crystal; space group; system; theory; remark; ΔEf [eV per atom]; experiment
monoclinic AgCd2InS4; Cm, no. 8; -; N12; -; -0.44; -
MnFePtNi; Pmmm; -; AM05; -; -0.10; -
trigonal FePb2C6N6; P-3, no. 147; -; rVV10; -; 0.08; -
MgSnAs2O8; C2/m; -; MACE-MPA-0+D3(BJ) (machine-learned potential); -; -1.80; -
monoclinic Ge2PbCl7F; Cm, no. 8; -; LDA; doubtful: it includes the strain energy of another functional's geometry; -1.19; -
cubic ScAuLiAl; F-43m, no. 216; -; RPA@r²SCAN; -; -0.64; -
cubic PbSiO3; Pm-3m, no. 221; -; GGA-PBEsol; -; -1.95; PbSiO3 (alamosite, P2/c): formation enthalpy = -273.83 kcal/mol
tetragonal LaMn2Sn2; I4/mmm, no. 139; -; r²SCAN; not the ground state; -0.48; -
orthorhombic Ag2ZnAlTe4; Aem2, no. 39; -; OFR2; doubtful: it includes the strain energy of another functional's geometry; -0.27; -
CuAgCdSiSe2Te2; P1; -; r²SCAN; -; -0.33; -
triclinic B5P2AsSb2; P1, no. 1; ordered P1 structure with 56% unlike-atom pairs; r²SCAN; -; -0.02; -
orthorhombic Li3La3Pd2PtSi3; Imm2, no. 44; -; r²SCAN; -; -0.67; -
orthorhombic Ag2O; Pnma, no. 62; -; r²SCAN; -; -0.08; Ag2O (phase not stated): formation enthalpy = -31 kJ/mol (from decomposition to the elements)
orthorhombic Fe2CoPt3; Cmmm, no. 65; -; PET-OMat-S (machine-learned potential); -; -0.20; -
cubic SrAlBr6; Fm-3m, no. 225; -; MACE-MPA-0 (machine-learned potential); -; -1.32; -
monoclinic Hf3Ta4N7; C2/m, no. 12; -; GGA-PBEsol; -; -1.42; -
trigonal Ga4N2PAs; P3m1, no. 156; ordered P3m1 structure with 30% unlike-atom pairs; GGA-PBEsol; -; -0.19; -
Ta2O5; I4/mmm; -; LDA; doubtful: it includes the strain energy of another functional's geometry; -2.97; Ta2O5 (β): formation enthalpy = -489 kcal/mol, or -3.029 eV/atom (powder, 298.15 K, combustion bomb calorimetry)
orthorhombic CaRhFeAsP; Imm2, no. 44; -; r²SCAN; -; -0.75; -
orthorhombic Sc2Ti6AsP3; Amm2, no. 38; -; GGA-PBEsol; -; -1.11; -
orthorhombic TiW2TaSi4; Pmm2, no. 25; -; HSE; doubtful: it includes the strain energy of another functional's geometry; -0.23; -
orthorhombic Pr4Ni13B4; Cmmm, no. 65; -; GGA-PBE; -; -0.31; -
PbCd4Se5; I4/mmm; -; GGA-PBEsol; -; -0.46; -
monoclinic Cu2SnTe3; P2_1/m, no. 11; -; HSE06+D3(BJ); doubtful: it includes the strain energy of another functional's geometry; -0.03; Cu2SnTe3 (phase not stated): formation enthalpy = -118.7 kJ/mol (298 K, EMF)